Computed values

| Compound | System | Method | Remark | Result |
|---|---|---|---|---|
| single K atom on a pristine 2D GaSe sheet, one monolayer thick and freestanding | - | HSE06+rVV10 on r2SCAN+rVV10 geometries | the same calculation in r2SCAN+rVV10 missed its lab check | E_ads at the most favorable site, referenced to the isolated atom, positive for binding 1.03 eV; saddle-point energy for passing through, measured from the free-atom limit 1.92 eV |
| gas-phase dissociation 4-MeC6H4NH2 → C7H7 (SMILES Cc1cc[c]cc1) + NH2 | parent molecule: 4-methylaniline | ωB97M-V//ωB97X-D3(BJ) | not checked against measurements | bond dissociation energy D_0 4.50 eV |
| gas-phase dissociative ionization e⁻ + SnF(dmamp) → Sn(dmamp) + F⁺ + 2 e⁻ | dmamp: 1-dimethylamino-2-methyl-2-propoxo | r2SCAN-D4//ωB97X-D3(BJ) | not checked against measurements | thermodynamic threshold (T = 0 K) 23.02 eV |
| MnP-type NiSi | - | LAK | not checked against measurements | G/A (ballistic) across (111) 0.607 ×10¹⁵ S/m²; direction-averaged specific Sharvin conductance 0.593 ×10¹⁵ S/m² |
| bare RuAl(110) | surface Ru atom (bonded to 6 Al and 4 Ru, and to Si and Br of the adsorbate; 0.2 Å above the adsorbate-free surface's top heavy atom) beside reacted SiBr4 (split into BrSi (on Ru), 2 × Br (on Al and Ru) and Br (on Ru)), coverage 1.00 per nm² | PBEsol ΔSCF on r2SCAN+rVV10 geometries | its lab check passed, but had no case like this; its calibration, in a metal, may not carry over; other products may be lower | Ru 3d5/2 core-electron binding energy (CEBE) from E_F on a scale anchored to one measured line 279.06 eV |
| gallium-doped wurtzite Al0.75Sc0.25N (16.7% of cation sites) | (0001) film at -1% biaxial strain, one quasi-random Al28Sc12Ga8N48 cell, single domain | PBEsol | not checked against measurements | stiffness coefficient C11 316 GPa; stiffness coefficient C12 151 GPa; stiffness coefficient C13 127 GPa; stiffness coefficient C33 264 GPa; stiffness coefficient C44 86 GPa |
| adlayer of Cp on Si-terminated CoSi2(111) | 1.49 nm² cell | rev-vdW-DF2 | not checked against measurements; the thin slab's top layer has slid | adlayer formation energy per adsorbate at 3.4/nm², with gaseous CH4 and H2 as reference states 5.57 eV |
| reaction Ti(N(CH3)2)3(Cp)* → Ti(N(CH3)2)3* + (Cp)* on Si-terminated C54-TiSi2(111) | - | harmonic transition-state theory on rev-vdW-DF2 | this method missed its lab check on barriers; a much lower path may exist; DFT didn't follow the whole path | log10 of the forward rate constant in s⁻¹ at 200 °C 2.0; log10 of the forward rate constant in s⁻¹ at 300 °C 4.0; log10 of the forward rate constant in s⁻¹ at 400 °C 5.5; log10 of the reactive uptake coefficient per gas-surface collision at T = 300 °C -6.3 |
| HCN on Al/Sc-terminated Al3Sc(111) | - | rev-vdW-DF2 | this method missed its lab check | E_ads (negative if bound) -1.74 eV; E_f [CH4(g)/NH3(g)/H2(g) reference] 1.47 eV |
| IF⁻ formation by electron attachment to gas-phase IF2 with loss of a neutral fluorine atom | - | CCSD(T)//ωB97X-D3(BJ) | not checked against measurements | thermodynamic threshold (T = 0 K) 0.04 eV |
| a 4-atom Ti cluster on α-cristobalite SiO2(101) with 4.9 single silanols per nm² | unreacted with the surface | PBEsol | the same calculation in r2SCAN+rVV10 missed its lab check; may include a change of the surface itself; rests on an intact structure that is metastable against reacting with the surface; the flat form isn't level | energy of the heaped or upright form less the flat-lying form -0.61 eV |
| p(2×2) buckled-dimer reconstruction of clean Si(100) | band of the C-H stretch of CH2 bonded to C and N (mixed with the symmetric C-H stretch of CH3 bonded to N; the lower in wavenumber of 2 such; 2 modes per cell) at the reacting site after the step Hf(NEtMe)4 → Hf(NEtMe)3* + NEtMe*, 1.2 nm² cell | rev-vdW-DF2 | not checked against measurements; the product may have lower forms | IR intensity per cell with the field normal to the surface 17 km/mol |